Calculated properties

| crystal | case | theory | remark | result |
|---|---|---|---|---|
| the gas-phase reaction Te(NH2)2 → Te(NH2) + NH2 | - | PBE0-D3(BJ) | - | reactant Te-N distance to the leaving group 2.007 angstrom; Σ(Wiberg-Mayer bond orders) to the leaving ligand 0.92; relaxed force constant of the dissociating bond 250 N/m; net Bader charge on the leaving group in the reactant -0.46 e; unrelaxed electronic dissociation energy 252 kJ/mol |
| amorphous Si3N4 surface with 4.3 NH2 nm⁻² and 4.3 NH nm⁻² | reaction [C5H7O2]* + Ru(chd)(CO)3 → [C5H7O2]Ru(chd)(CO)2* + CO (Ru(chd)(CO)3 = tricarbonyl(1,3-cyclohexadiene)ruthenium) at a full inhibitor layer of acetylacetone (enol) (bound by Hacac + NH2* → C5H7O2* + NH3; 3.4 per nm²), A = 1.16 nm², P = 10 Pa | transition-state theory on optB88-vdW//r²SCAN+rVV10 | not checked against measurements; its edge-sharing tetrahedra may be unusually reactive; no saddle was found; one patch of a glass that a learned potential made; the products lie above the transition state; the slab has a lower form; with estimated vibrations | log10 of the net turnover frequency in s⁻¹ at 150 °C, neglecting competing reactions -7.2; log10 of the net turnover frequency in s⁻¹ at 250 °C, neglecting competing reactions -5.8; log10 of the net turnover frequency in s⁻¹ at 350 °C, neglecting competing reactions -4.9 |
| amorphous InGaZnO4 generated with a cooling rate of 270 K/ps | O atom (bonded to 2 In, 1 Ga and 1 Zn; 3.20 Å from the defect) at interstitial H (charge -1; as a hydroxyl; nearest metals Zn at 2.5 Å, In at 2.7 Å, Ga at 2.9 Å, In at 3.0 Å and In at 3.0 Å) | r2SCAN | such values missed their lab check; a learned potential made the glass; it may ionize in a larger cell; metals trap two of the electrons, and in HSE06 such forms are almost never as stable as charge +1 | ¹⁷O quadrupole coupling constant (C_Q) -1.80 MHz; electric field gradient asymmetry parameter 0.57 |
| a-In–Ga–Zn–O with cation ratio In:Ga:Zn = 1:1:2 | 12 O atoms (those within 4 Å of the defect) at an O vacancy (charge +2; the missing O was bonded to 1 In, 1 Ga and 2 Zn; nearest metals Zn at 2.4 Å, In at 2.4 Å, Zn at 2.6 Å, Ga at 2.8 Å and Ga at 3.6 Å) | r2SCAN | not checked against measurements; a learned potential made the glass; includes a lasting rearrangement of the glass; without the cell's charged background, about 0.2 eV higher per unit of positive charge | initial-state ⟨EB(defect) − EB(no defect)⟩ for the O 1s level of the same atoms 0.39 eV |
| bare Mo(110) | reaction [C3H5O]* + MoCl5 → Cl* + [C3H5O]MoCl4* at a full inhibitor layer of acetone (bound by acetone → C3H5O* + ½ H2; 4.6 per nm²), 1.54 nm² cell, gas at 10 Pa | transition-state theory on optB88-vdW//r²SCAN+rVV10 | not checked against measurements; each molecule is taken to wait as the bound ion; from a constrained structure, not a true saddle; the top may be a constrained point on the way into the layer; with estimated vibrations | log kb (base 10, backward reaction, s⁻¹) at 400 °C 11.2 |
| substitutional Mg on Ni sites at the (110) twin boundary of MnP-type NiSi | X_Ni substitutional at the GB, distance to GB plane 2.9 Å, one X atom per 0.68 nm² | r2SCAN | not checked against measurements | E_seg vs. substitutional solute in bulk NiSi (E_seg < 0: segregation favored) -0.29 eV |
| gaseous AlH(OH)2 | name: hydridodihydroxoaluminium | binary-encounter-Bethe (BEB) theory on Hartree-Fock orbitals with an ωB97M-V threshold | not checked against measurements | total electron impact ionisation cross-section at 12 eV 0.0307 Å²; total electron impact ionisation cross-section at 15 eV 0.520 Å²; total electron impact ionisation cross-section at 20 eV 1.88 Å²; total electron impact ionisation cross-section at 30 eV 3.98 Å²; total electron impact ionisation cross-section at 50 eV 5.81 Å²; total electron impact ionisation cross-section at 70 eV 6.34 Å² |
| reaction MoCp2* → Mo(Cp)* + (Cp)* on Mo/N-terminated β-Mo2N(001) | - | optB88-vdW//rev-vdW-DF2 | the same calculation in rev-vdW-DF2 missed its lab check | activation energy from the adsorbed reactant 0.50 eV |
| antipolar orthorhombic Pbca ZrO2 with a cerium cation fraction of 6.25% | coherent with the (001) plane of the polar phase at 0% biaxial strain, in its own most stable orientation, one SQS supercell (Zr30Ce2O64) | HSE06 on r²SCAN+rVV10 geometries | not checked against measurements | relative energy (polar Pca2_1 film = 0) -2.1 meV per formula unit |
| (2×1)-reconstructed Si0.5Ge0.5(100) surface with each dimer atom terminated by one chlorine atom | etch step (*Ge)2(*SiCl)GeCl + Cl2(g) → (*Ge)2GeCl2 + *SiCl2 (Cl2 breaking the Ge-Si dimer bond), initial d(Ge–Cl) = 2.16 Å, d(Ge–Ge) = 2.44 and 2.45 Å, d(Ge–Si) = 2.47 Å at the reacting Ge, 2.47 Å bond cleaved, 1.22 nm² supercell | rev-vdW-DF2//r²SCAN+rVV10 | not checked against measurements; one random arrangement of the alloy | energy of adsorption before reaction (negative = favourable) -0.21 eV; relative energy of the product (separated reactants = 0) -1.67 eV; energy change on forming the product from the separated reactants at the most favourable site identified -1.77 eV |
| gas-phase ion-pair formation e⁻ + VO(OiPr)3 → V(OiPr)3⁺ + O⁻ + e⁻ | - | r²SCAN-D4//ωB97X-D3(BJ) | not checked against measurements | 0 K thermochemical threshold energy 11.21 eV |
| AlHF2* → AlF2* + H* on Ir(111) | - | optB88-vdW//rev-vdW-DF2 | the same calculation in rev-vdW-DF2 missed its lab check; a bond is so stretched that an adsorbate may be little more than its pieces; no saddle was found on the path | energy barrier of the proposed pathway from the adsorbed reactant 0.23 eV |